Computed values

PET-OMat-S (machine-learned potential) run on ZnSiP2 in R3m finished: heat of formation = -0.2 eV per atom [experiment: ZnSiP2 (I-42d): formation enthalpy -123.9 kJ/mol]
DFT (PBE) run on Se2 Sn1 Zn1 in R3m (remark: doubtful: it includes the strain energy of another functional's geometry) finished: heat of formation = -0.4 eV per atom